Calculated properties

Within r2SCAN+rVV10, YTaS4 (C2/c) is found to have a B/G of 1.46, a longitudinal sound velocity of 3.36 km/s, a shear wave velocity of 2.01 km/s, a mean acoustic wave velocity of 2.23 km/s, a θD of 230 K and a κ_min of 0.50 W/mK.

Within r²SCAN, ZrAgZn2 (P4/mmm) (remark: metallic, and in good metals electrons carry most of the heat) is found to have a B/G of 3.06, a longitudinal sound velocity of 4.37 km/s, a shear wave velocity of 2.09 km/s, a mean acoustic wave velocity of 2.35 km/s, a θD of 272 K and a κ_min of 0.72 W/mK.

Within r²SCAN, Nb2Fe3Ni (R-3m) (remark: metallic, and in good metals electrons carry most of the heat) is found to have a B/G of 2.25, a longitudinal sound velocity of 5.78 km/s, a shear wave velocity of 3.05 km/s, a mean acoustic wave velocity of 3.41 km/s, a θD of 429 K and a κ_min of 1.2 W/mK.

LaRhGeF (P4/nmm) was studied in r²SCAN (remark: metallic, and in good metals electrons carry most of the heat), where its B/G equals 1.96, its longitudinal sound velocity equals 4.95 km/s, its shear wave velocity equals 2.73 km/s, its mean acoustic wave velocity equals 3.04 km/s, its θD equals 345 K and its κ_min equals 0.84 W/mK.

Within r²SCAN, Ru5Ga4Ge (P4/mmm) (remark: metallic, and in good metals electrons carry most of the heat) is found to have a B/G of 2.50, a longitudinal sound velocity of 5.75 km/s, a shear wave velocity of 2.94 km/s, a mean acoustic wave velocity of 3.29 km/s, a θD of 412 K and a κ_min of 1.1 W/mK.

Within r²SCAN, TiNiCuGa (F-43m) (remark: metallic, and in good metals electrons carry most of the heat) is found to have a B/G of 2.98, a longitudinal sound velocity of 5.61 km/s, a shear wave velocity of 2.70 km/s, a mean acoustic wave velocity of 3.03 km/s, a θD of 386 K and a κ_min of 1.1 W/mK.

Within r²SCAN, Mg4Ir2SnSi (P-6m2) (remark: metallic, and in good metals electrons carry most of the heat) is found to have a B/G of 1.93, a longitudinal sound velocity of 5.06 km/s, a shear wave velocity of 2.80 km/s, a mean acoustic wave velocity of 3.12 km/s, a θD of 355 K and a κ_min of 0.86 W/mK.

CeNBr (P4/nmm) was studied in r2SCAN+rVV10, where its B/G equals 1.34, its longitudinal sound velocity equals 3.68 km/s, its shear wave velocity equals 2.25 km/s, its mean acoustic wave velocity equals 2.49 km/s, its θD equals 270 K and its κ_min equals 0.61 W/mK.

Within r²SCAN, La2NiAgZn (P2_1/m) (remark: metallic, and in good metals electrons carry most of the heat) is found to have a B/G of 4.28, a longitudinal sound velocity of 3.12 km/s, a shear wave velocity of 1.32 km/s, a mean acoustic wave velocity of 1.49 km/s, a θD of 155 K and a κ_min of 0.39 W/mK.

Within r²SCAN, NdNi4B (P6/mmm) (remark: metallic, and in good metals electrons carry most of the heat) is found to have a B/G of 2.11, a longitudinal sound velocity of 5.60 km/s, a shear wave velocity of 3.02 km/s, a mean acoustic wave velocity of 3.37 km/s, a θD of 431 K and a κ_min of 1.2 W/mK.

Within r²SCAN, La3RhIrPtSn3 (P-6) (remark: metallic, and in good metals electrons carry most of the heat) is found to have a B/G of 2.32, a longitudinal sound velocity of 4.05 km/s, a shear wave velocity of 2.12 km/s, a mean acoustic wave velocity of 2.37 km/s, a θD of 247 K and a κ_min of 0.56 W/mK.

Cu5Zn (Cmmm) was studied in r²SCAN (remark: metallic, and in good metals electrons carry most of the heat), where its B/G equals 2.90, its longitudinal sound velocity equals 4.98 km/s, its shear wave velocity equals 2.42 km/s, its mean acoustic wave velocity equals 2.72 km/s, its θD equals 356 K and its κ_min equals 1.1 W/mK.